DFT results

Crystal  Symmetry  Case  Theory  Remark  Surface energy [J m⁻²]
triclinic Al5GaZn4S12 (01-1)  P1, No. 1  -  r2SCAN  -  0.4
CaSnS2  R-3m  (10-17) surface  r2SCAN+rVV10  -  0.4
orthorhombic Sn10In12Mg2PTe23 (013)  Imm2, No. 44  -  r2SCAN+rVV10  -  0.4
hexagonal BeIrZr (10-10)  P-62m, No. 189  -  r2SCAN  -  2.5
rhombohedral InKTe2 (11-26)  R-3m, No. 166  -  r2SCAN+rVV10  -  0.3
rhombohedral TaGaPb2O6 (10-17)  R3, No. 146  -  r2SCAN  -  1.0
Li6TaSb17O48  C2/m  (110) surface  r2SCAN  may be polar  1.6
monoclinic In3CdGeN5 (100)  P2_1, No. 4  -  r2SCAN  -  1.5
orthorhombic Al4Ca7Ge6 (010)  Cmmm, No. 65  -  PBEsol  -  0.5
SnGe6  R-3  (0001) surface  r2SCAN+rVV10  -  1.2
trigonal GaCo2Ge2 (0001)  P-3m1, No. 164  spin-unpolarized  PBEsol  -  1.3
hexagonal RhEr2As2 (10-13)  P6_3/mmc, No. 194  -  r2SCAN+rVV10  -  1.3
Ag2CdO4  Fd-3m  (310) surface  r2SCAN  -  0.5
cubic MoN (110)  Pm-3m, No. 221  -  r2SCAN  -  1.9
tetragonal AlZn2AgTe4 (110)  P-42m, No. 111  -  r2SCAN+rVV10  -  0.4
orthorhombic YOCl (001)  Pmmn, No. 59  -  r2SCAN  -  0.0
trigonal Bi5Cs3O9 (11-20)  P31m, No. 157  -  r2SCAN+rVV10  -  0.3
rhombohedral V2Pb2SrO8 (01-18)  R-3m, No. 166  -  r2SCAN  perhaps lowered by a distortion  0.4
orthorhombic RuSiAsP (301)  Pnma, No. 62  -  PBEsol  -  1.6
trigonal Ta5Mg3Si4N14 (0001)  P3m1, No. 156  -  r2SCAN  -  0.0
cubic ZnRuNi6 (110)  Fm-3m, No. 225  -  r2SCAN  -  2.4
natroxalate (Na2C2O4)  -  (11-1)-oriented surface  r2SCAN+rVV10  -  0.4
tetragonal Pd5Y2Si2 (113)  P4/mmm, No. 123  -  r2SCAN  -  1.5
orthorhombic Al2InP3 (100)  Cmc2_1, No. 36  -  r2SCAN  -  0.8